{"compound": "Lu2Zr2S7", "space_group": "Fd-3m", "method": "DFT (r2SCAN)", "formation energy [eV per atom]": -1.82}
{"compound": "Sr4Ga6O12Te", "space_group": "I-43m", "method": "hybrid DFT (HSE06)", "formation energy [eV per atom]": -2.28}
{"compound": "Rb2K2Sr3CaSb4", "space_group": "Fmm2", "method": "DFT (r2SCAN)", "formation energy [eV per atom]": -0.96}
{"compound": "Ga4TeSeS2", "space_group": "R3m", "method": "PBEsol+D3(BJ)", "remark": "doubtful: it includes the strain energy of another functional's geometry", "formation energy [eV per atom]": -0.53}
{"compound": "BaYAgS2Se", "space_group": "Cmcm", "method": "DFT (LDA)", "remark": "doubtful: it includes the strain energy of another functional's geometry", "formation energy [eV per atom]": -1.68}
{"compound": "ScNb2Si", "space_group": "P4/mmm", "method": "optB86b-vdW", "formation energy [eV per atom]": -0.28}
{"compound": "CoSnSi", "space_group": "F-43m", "method": "MACE-MPA-0 (machine-learned potential)", "formation energy [eV per atom]": -0.13}
{"compound": "LiZn2GaO4", "space_group": "I-42m", "method": "hybrid DFT (HSE06)", "formation energy [eV per atom]": -1.81}
{"compound": "IrCuAl3", "space_group": "I4mm", "method": "DFT-PBEsol", "formation energy [eV per atom]": -0.40}
{"compound": "Mg7Ga", "space_group": "P-6m2", "method": "BEEF-vdW", "formation energy [eV per atom]": -0.03}
{"compound": "In2AsBi", "space_group": "I-42d", "method": "DFT-PBEsol", "formation energy [eV per atom]": -0.05}
{"compound": "VFeCoGe", "space_group": "F-43m", "method": "r2SCAN-L", "formation energy [eV per atom]": -0.23}
{"compound": "MgCdS2", "space_group": "I-42d", "method": "DFT-PBEsol", "formation energy [eV per atom]": -1.03}
{"compound": "Ag4SrAs2", "space_group": "R-3m", "method": "DFT (LDA)", "formation energy [eV per atom]": -0.35}
{"compound": "YScIn2N4", "space_group": "I4/mmm", "method": "hybrid DFT (HSE06)", "formation energy [eV per atom]": -0.79}
{"compound": "Ti5NbC3N3", "space_group": "P3m1", "method": "SG4", "formation energy [eV per atom]": -1.33}